First-principles data

| Formula | Space group | Case | Method | Remark | Result |
|---|---|---|---|---|---|
| CuInHfS4 | Imma | copper vacancy, growth conditions giving the lowest defect formation energy | r²SCAN with HSE06 band edges | - | E_f(q = +1, EF = E_VBM) 1.61 eV; E_f(q = 0, EF = E_VBM) 0.96 eV; E_f(q = -1, EF = E_VBM) 0.98 eV |
| β-mercury sulfide | F-43m | substitutional lanthanum on the mercury site | r²SCAN+rVV10 with HSE06 band edges | - | donor level (+/0) above Ev 0.39 eV; donor level (+/0) below Ec 0.00 eV |
| antiperovskite Sr3GeO | Pnma | hydrogen interstitial defect | HSE | - | transition level (+/−) above Ev 0.46 eV; transition level (+/−) below Ec 0.27 eV |
| chalcopyrite GaAs0.5P0.5 | - | arsenic vacancy, growth conditions giving the lowest defect formation energy | r²SCAN with HSE06 band edges | further charges may be stable | E_f(q = +3, EF = E_VBM) 1.87 eV; E_f(q = +2, EF = E_VBM) 1.96 eV; E_f(q = +1, EF = E_VBM) 1.91 eV; E_f(q = 0, EF = E_VBM) 2.92 eV; E_f(q = -1, EF = E_VBM) 3.79 eV; E_f(q = -2, EF = E_VBM) 5.46 eV |
| ordered Ba2AsBr0.75Cl0.25 | R-3m | neutral bromine vacancy, under bromine-rich conditions | r²SCAN+rVV10 | - | unrelaxed formation energy E_f 4.33 eV; change in total magnetic moment 1 Bohr magnetons |
| La5Ru2Sn | I4/mcm | (110) surface, ending in half a plane of La4Ru2 over Ru | r²SCAN | - | mean in-plane tensile surface stress 0.3 N/m |
| (102)-oriented tetragonal silver indium sulfide surface | - | AgInS2-terminated, with AgInS2 beneath, from the bulk band edges | r²SCAN | - | CBM depth below vacuum 5.10 eV |
| zinc gallium selenide | P-42m | substitutional silicon on the gallium site | HSE | - | donor level (+/0) above Ev 2.15 eV; donor level (+/0) below Ec 0.02 eV |
| (120)-oriented MoPt2Si3 surface | Pmc2_1 | Si-terminated, with Mo beneath | r²SCAN | - | E_surf 1.88 J m⁻² |
| hexagonal germania | - | substitutional yttrium on the germanium site neighboring substitutional silicon on the germanium site | HSE | Si_Ge–Y_Ge can rearrange into a lower defect | acceptor level (0/−) above Ev 1.80 eV; acceptor level (0/−) below Ec 3.67 eV |
| zinc-blende cadmium telluride | - | interstitial palladium diffusion, net charge 0 | RPA+ on r²SCAN's orbitals | this method missed its lab check | 3D migration barrier 0.34 eV |
| (100)-oriented Ti2VPd surface | P4/mmm | terminated by 2 Ti, with VPd beneath | r²SCAN | - | work function Φ 3.65 eV |
| In6TeO12 | R-3 | antisite tellurium on the indium sublattice, growth conditions giving the lowest defect formation energy | r²SCAN with HSE06 band edges | further charges may be stable | formation energy ΔEf with the Fermi level at the center of the bandgap -1.31 eV |
| LaCrSe3 | Pnma | neutral chromium vacancy, under chromium-rich conditions | r²SCAN | - | unrelaxed formation energy E_f 3.47 eV; change in total magnetic moment 4.2 Bohr magnetons |
| In2SnO5 | Cmcm | substitutional fluorine on the oxygen site, 8f site at (0, 0.05, 0.12) | HSE | - | donor level (+/0) above Ev 2.89 eV; donor level (+/0) below Ec 0.03 eV |
| Mg3ZnO4 | P4/mmm | Zn vacancy, in the growth that favours it most | r²SCAN with HSE06 band edges | further charges may be stable | formation energy ΔEf with the Fermi level at the center of the bandgap 0.26 eV |